formula & functional & remark & result \\
\hline
amorphous Hf69Ta31 oxide & r2SCAN+rVV10 & a learned potential made the glass & harmonic c$_V$ at 500 K 0.327 J g⁻¹ K⁻¹; harmonic c$_V$ at 600 K 0.338 J g⁻¹ K⁻¹ \\
amorphous 27.9In$_2$O$_3$–52.9ZnO–19.1Ga$_2$O$_3$ (mol%) & r2SCAN+rVV10 & a learned potential made the glass & harmonic c$_V$ at 100 K 0.196 J g⁻¹ K⁻¹; harmonic c$_V$ at 150 K 0.281 J g⁻¹ K⁻¹; harmonic c$_V$ at 200 K 0.346 J g⁻¹ K⁻¹; harmonic c$_V$ at 250 K 0.393 J g⁻¹ K⁻¹; harmonic c$_V$ at 300 K 0.427 J g⁻¹ K⁻¹; harmonic c$_V$ at 400 K 0.470 J g⁻¹ K⁻¹ \\
a-Si$_{36}$H$_{35}$N$_{29}$ (density 2.274 g/cm³) & r2SCAN+rVV10 & a learned potential made the glass & harmonic c$_V$ at 500 K 1.18 J g⁻¹ K⁻¹; harmonic c$_V$ at 600 K 1.28 J g⁻¹ K⁻¹ \\
a-C$_{90}$Si$_{10}$ (density 3.235 g/cm³) & r2SCAN+rVV10 & a learned potential made the glass & harmonic c$_V$ at 100 K 0.0779 J g⁻¹ K⁻¹; harmonic c$_V$ at 150 K 0.197 J g⁻¹ K⁻¹; harmonic c$_V$ at 200 K 0.344 J g⁻¹ K⁻¹; harmonic c$_V$ at 250 K 0.503 J g⁻¹ K⁻¹; harmonic c$_V$ at 300 K 0.659 J g⁻¹ K⁻¹; harmonic c$_V$ at 400 K 0.934 J g⁻¹ K⁻¹ \\
a-Ge$_{32}$Sn$_{14}$S$_{54}$ & r2SCAN+rVV10 & a learned potential made the glass & harmonic c$_V$ at 500 K 0.423 J g⁻¹ K⁻¹; harmonic c$_V$ at 600 K 0.427 J g⁻¹ K⁻¹ \\
a-Ge$_{22}$Te$_{46}$Se$_{32}$ & r2SCAN+rVV10 & a learned potential made the glass & harmonic c$_V$ at 500 K 0.246 J g⁻¹ K⁻¹; harmonic c$_V$ at 600 K 0.247 J g⁻¹ K⁻¹ \\
a-Si$_{12}$Ge$_8$Te$_{80}$ & r2SCAN+rVV10 & a learned potential made the glass & harmonic c$_V$ at 500 K 0.220 J g⁻¹ K⁻¹; harmonic c$_V$ at 600 K 0.222 J g⁻¹ K⁻¹ \\
amorphous 89ZrO$_2$–11TiO$_2$ (mol%) & r2SCAN+rVV10 & a learned potential made the glass & harmonic c$_V$ at 100 K 0.178 J g⁻¹ K⁻¹; harmonic c$_V$ at 150 K 0.286 J g⁻¹ K⁻¹; harmonic c$_V$ at 200 K 0.370 J g⁻¹ K⁻¹; harmonic c$_V$ at 250 K 0.432 J g⁻¹ K⁻¹; harmonic c$_V$ at 300 K 0.477 J g⁻¹ K⁻¹; harmonic c$_V$ at 400 K 0.533 J g⁻¹ K⁻¹ \\
amorphous 88.9ZnO–8.3Al$_2$O$_3$–2.8In$_2$O$_3$ (mol%) & r2SCAN+rVV10 & a learned potential made the glass & harmonic c$_V$ at 500 K 0.592 J g⁻¹ K⁻¹; harmonic c$_V$ at 600 K 0.610 J g⁻¹ K⁻¹ \\
amorphous 36.1La$_2$O$_3$–44.9TiO$_2$–19SiO$_2$ (mol%) & r2SCAN+rVV10 & a learned potential made the glass & harmonic c$_V$ at 500 K 0.501 J g⁻¹ K⁻¹; harmonic c$_V$ at 600 K 0.517 J g⁻¹ K⁻¹ \\
a-Hf$_{0.58}$Sr$_{0.42}$O$_{0.874}$N$_{0.471}$ & r2SCAN+rVV10 & a learned potential made the glass & harmonic c$_V$ at 100 K 0.143 J g⁻¹ K⁻¹; harmonic c$_V$ at 150 K 0.199 J g⁻¹ K⁻¹; harmonic c$_V$ at 200 K 0.240 J g⁻¹ K⁻¹; harmonic c$_V$ at 250 K 0.269 J g⁻¹ K⁻¹; harmonic c$_V$ at 300 K 0.290 J g⁻¹ K⁻¹; harmonic c$_V$ at 400 K 0.317 J g⁻¹ K⁻¹ \\
amorphous 74.7SiO$_2$–20BaO–5.3P$_2$O$_5$ (mol%) & r2SCAN+rVV10 & a learned potential made the glass & harmonic c$_V$ at 100 K 0.236 J g⁻¹ K⁻¹; harmonic c$_V$ at 150 K 0.343 J g⁻¹ K⁻¹; harmonic c$_V$ at 200 K 0.432 J g⁻¹ K⁻¹; harmonic c$_V$ at 250 K 0.506 J g⁻¹ K⁻¹; harmonic c$_V$ at 300 K 0.568 J g⁻¹ K⁻¹; harmonic c$_V$ at 400 K 0.662 J g⁻¹ K⁻¹ \\